Simulation summary

With DFT-LDA, we obtain for Ge$_{2}$TaV$_{2}$W [P4mm] a mean atomic volume of 14.2 A^3/atom.

With HSE06 hybrid DFT, we obtain for BiKSSe [R3m] a theoretical band gap of 1.93 eV.

Calculations on Ca$_{2}$S$_{3}$SeZn$_{2}$ [C2] with BEEF-vdW yield a mean atomic volume of 24.4 A^3/atom.

Calculations on HfSi$_{2}$ [P6$_{4}$22] with r2SCAN meta-GGA yield a density of states within about 0.2 eV of the Fermi energy of 0.328 states/eV per atom.

With DFT (PBEsol), we obtain for Al5P2As3 [I-4m2] (+1% biaxial strain in the (110) plane) a strain energy E$_{s}$ of 1.529 meV atom⁻¹ and a half-trace of the in-plane stress tensor (compression negative) of 1.109 GPa.

With HSE06 hybrid DFT, we obtain for AuHfTi$_{2}$ [P4/mmm] a density of states within about 0.2 eV of the Fermi energy of 0.537 states/eV per atom, a Fermi velocity averaged over the Fermi surface of 2.617 10⁵ m/s, a polycrystalline shear modulus in the Voigt-Reuss-Hill approximation of 68.44 GPa, a modulus of elasticity (Hill average) of 174.7 GPa, a stiffness matrix element C11 of 230.2 GPa and a stiffness matrix element C12 of 62.99 GPa.

With PBEsol+D3(BJ)-ATM, we obtain for O$_{5}$Ta$_{2}$ [Cmmm] (+4.5% shear strain between [001] and [100]) an orientationally averaged electronic relative permittivity ε$_{r}$,∞ of 5.410 and a long-wavelength refractive index n$_{∞}$ averaged over polarisation directions of 2.326. When unstrained O5Ta2 (phase not stated) is measured, the electronic permittivity is 4.84 (refractive index squared) and the refractive index is 2.24 (single crystal, at 514.5 nm).

Calculations on Al$_{2}$BeP$_{4}$Si [I-42m] with HSE06 hybrid DFT yield a theoretical band gap of 2.03 eV.

Calculations on Sc$_{2}$SeTe [P-6m2] (+3% uniaxial strain along [0001]) with DFT (PBEsol) yield an intrinsic resistivity at 300 K of 46.8 micro-ohm cm.

With vdW-DF-cx, we obtain for Ba$_{2}$O$_{8}$Sn$_{3}$ [C2/m] a conduction-band effective mass of 0.37 m_e.

With HISS, we obtain for CNb$_{2}$ [P-3m1] (remark: without LO-TO splitting) a maximum zone-center phonon frequency (no LO-TO splitting) of 659 1/cm.

With HSE06+BSE, we obtain for AsO$_{5}$Ta [P4/nmm] a binding energy of the lowest Q = 0 exciton of 0.821 eV, a lowest dipole-allowed exciton energy of 5.189 eV and an index of refraction n at a wavelength of 589 nm accounting for electron-hole attraction of 2.092.

Calculations on Ir$_{6}$NbW [P-6m2] with PET-OMat-S (machine-learned potential) yield a polycrystalline shear modulus in the Voigt-Reuss-Hill approximation of 182.5 GPa, a modulus of elasticity (Hill average) of 458.4 GPa, a stiffness matrix element C11 of 567.4 GPa, a stiffness matrix element C12 of 182.6 GPa, a stiffness matrix element C13 of 166.7 GPa and a stiffness matrix element C33 of 652.3 GPa.

Calculations on Ca2PtSn [P4/mmm] with rev-vdW-DF2 yield a theoretical band gap of 0.00 eV.

With DFT-LDA, we obtain for Ir3Ni [R-3m] a density of states within about 0.2 eV of the Fermi energy of 1.217 states/eV per atom, a Fermi velocity averaged over the Fermi surface of 4.191 10⁵ m/s and a highest spin magnetic moment among all atomic sites of 0.000 Bohr magnetons.

Calculations on F$_{2}$HNa$_{3}$ [Immm] with r2SCAN+D3(BJ)-ATM (remark: without LO-TO splitting) yield a maximum zone-center phonon frequency (no LO-TO splitting) of 856 1/cm.

Calculations on AuH$_{4}$NS$_{4}$W [I-4] with r2SCAN+D3(BJ) yield a mass density of 4.895 g cm⁻³, a mean distance to the closest neighbouring atom of 1.703 Å, a lattice parameter along the a axis of 7.932 Å, a c-axis length of 5.684 Å and an average nearest-neighbor distance at the 4-coordinate Au site of 2.490 Å.

Calculations on InAl3PSb3 [R3m] with DFT (PBEsol) (remark: without LO-TO splitting) yield a maximum zone-center phonon frequency (no LO-TO splitting) of 416 1/cm.

With DFT (PBEsol), we obtain for CdMgS$_{3}$Sn [P3m1] an elastic Debye temperature θ$_{D}$ of 321.9 K.

Calculations on Li$_{2}$O$_{3}$Sn [Cmc2$_{1}$] with r2SCAN meta-GGA yield a directionally averaged hole effective mass (harmonic mean) of 1.493 m_e.

With r2SCAN meta-GGA, we obtain for Co$_{4}$FeZr [F-43m] a density of states within about 0.4 eV of the Fermi energy of 0.917 states/eV per atom, a spin polarization P close to the Fermi level of -57.01 %, a max. Γ phonon freq. (computed cell) of 358.2 1/cm, a highest spin magnetic moment among all atomic sites of 3.106 Bohr magnetons and a formation energy referenced to the F-43m phases of ZrCo$_{5}$ and ZrFe$_{5}$ of -43.29 meV atom⁻¹.

With HSE06+D3(BJ), we obtain for Sn4ZrS5Se5 [P3m1] a theoretical band gap of 1.15 eV.

With r2SCAN+SOC, we obtain for HgZn3STe3 [R3m] a formation energy of -0.49 eV per atom.

Calculations on SSe$_{3}$SnTi [P3m1] with r2SCAN+D3(BJ) yield a mass density of 5.161 g cm⁻³, a mean distance to the closest neighbouring atom of 2.587 Å, a lattice parameter along the a axis of 3.652 Å, a c-axis length of 12.13 Å and an average nearest-neighbor distance at the 6-coordinate Ti site of 2.573 Å.